Calculated properties

With r2SCAN+SOC, we obtain for neutral Ru on the Al site (Ru_{Al}) (next to 5 Al, 8 Ru and 1 W) in Al4 Ru5 W1 (P4/mmm, no. 123) (40-atom host supercell) a DOS within ~0.4 eV of E_F of 0.642 states/eV per atom.

Calculations on Ca3 Sr1 Zn8 (P3m1, no. 156) with DFT (r2SCAN) yield a lattice parameter a of 5.638 Å and a c lattice constant of 8.786 Å.

Calculations on neutral Bi on the Cu site (Bi_{Cu}) (3-fold site) in Bi1 Cu4 P10 (R3m, no. 160) (relative to the pure elements, supercell of 30 atoms) with DFT (PBEsol) yield an energy of formation of 1.70 eV.

With HSEsol, we obtain for the (110) surface of Al1 F4 Na1 (Cmcm, no. 63) (t_film = 10.6 Å) a calculated E_g of 8.33 eV.

Calculations on a (100)-oriented film of Ni1 Rb2 Sb2 (thickness t ≈ 7 Å (ordered-cell indices), Bi substitution at the outermost Sb sites) with DFT (LDA) yield a calculated E_g of 0.21 eV.

Calculations on Ba1 Pd1 S1 Se1 (P2_1/m, no. 11) with DFT (PBEsol) yield a Voigt–Reuss–Hill shear modulus of 16.18 GPa, a Young's modulus (Voigt–Reuss–Hill average) of 42.89 GPa, a highest phonon frequency at q = 0 for the cell used in the calculation of 314.9 cm⁻¹, a mixing energy relative to BaPdS2 and BaPdSe2 in the Cmcm structure of 3.395 meV atom⁻¹, a VRH Poisson's ratio of 0.326 and a v_L (polycrystal) of 3.321 km/s.

Calculations on the neutral P self-interstitial (P_{i}) in Al2 In4 N1 P5 (Pm, no. 6) (relative to the pure elements, supercell of 24 atoms) with PET-OMat-S (machine-learned potential) yield an energy of formation of 1.81 eV.

With DFT (PBEsol), we obtain for the (110) surface of Nb4Mn5Al (P4/mmm) (4.3 Å film) an E_surf of 2.42 J/m².

Calculations on a neutral Hg vacancy (site 1 of 2) in Hg2ZnSe3 (P3m1) (24-atom cell) with DFT (r2SCAN) (remark: doubtful: the moment doesn't fit the electron count, so bands are partly filled on this k-mesh) yield a total spin moment m_s of the cell of 0.777 μ_B and a maximum site-projected spin moment of 0.110 μ_B.

With PBEsol+D3(BJ), we obtain for In8 S2 Se1 Te1 (Cm, no. 8) (remark: doubtful: it includes the strain energy of another functional's geometry) a mixing energy relative to In4TeS and In4SeS in the C2/m structure of 6.887 meV atom⁻¹.

With hybrid DFT (HSE06), we obtain for the (0001) surface of In3 Mg4 (P6_3/m, no. 176) (t_film = 7.9 Å) (remark: doubtful) a DOS within ~0.2 eV of E_F of 0.334 states/eV per atom.

Calculations on the (010) surface of Ba2 Bi2 O2 Te3 (C2/m, no. 12) (t_film = 8.7 Å) with r2SCAN+D3(BJ) yield an E_surf of 0.59 J/m².